Simulation summary

Compound  Space group  Case  Method  Remark  Result
Hf₂Si₂PCl  P4mm  -  PBEsol  -  volume 16.6 Å³ per atom
MgZn₃S₂Se₂(11-20) surface  P3m1  10.0 Å film  PBE  -  electron affinity 3.69 eV
1T-SnSe2  P-3m1  sheet, 3 layers  PET-OMat-S+D3(BJ) (machine-learned potential)  -  cleavage energy 0.39 J/m²
Ba₂IrO₄(001) surface  I4/mmm  19.6 Å film  optB88-vdW  doubtful: it includes the strain energy of another functional's geometry  surface energy 0.56 J/m²
lithium gallate (LiGaO₂)  P4₁2₁2  (001)-oriented surface, 6.4 Å film  PBEsol  -  ionization potential 6.42 eV
cubic barium stannate  Pm-3m  Sr substitutional on Ba, 1 in 8  PBEsol  doubtful  substitution energy 0.19 eV
InBi  F-43m  (110) surface, 11.8 Å film  PBEsol  doubtful: the gap is so narrow that the bands may be crossed or inverted  theoretical band gap 0.03 eV
chromium phosphide (CrP)  P6₃/mmc  (11-20)-oriented surface, 6.0 Å film  LDA  doubtful  work function 4.91 eV